DFT results

HfNb2Sb [Cmcm] was studied in r2SCAN+SOC, where its calculated VBM–CBM gap equals 0.00 eV. the CeY3S6(010) surface [#11] (3.9 Å thick film) was studied in PBEsol (remark: doubtful: the gap is so narrow that the bands may be crossed or inverted), where its calculated VBM–CBM gap equals 0.03 eV. Within LDA, the (001) surface of K2IrO4 [C2/m] (5.8 Å film) is found to have a calculated VBM–CBM gap of 0.00 eV. Within PBEsol, LaPrNi4In2 [C2/m] is found to have a calculated VBM–CBM gap of 0.00 eV. Within GW (G0W0 from r2SCAN), the (0001) surface of MgNiO3 [R-3] (4.5 Å film) is found to have a calculated VBM–CBM gap of 3.75 eV. A (100) film of Sc4GeS3 (about 8 Å thick, with Y for the outermost Sc) was studied in HSE12, where its calculated VBM–CBM gap equals 0.00 eV. Within PBEsol, Cu2Bi2HfO4S2 [#69] is found to have a calculated VBM–CBM gap of 0.49 eV. Sc2Al4As5Se [#5] was studied in SOGGA, where its calculated VBM–CBM gap equals 0.00 eV.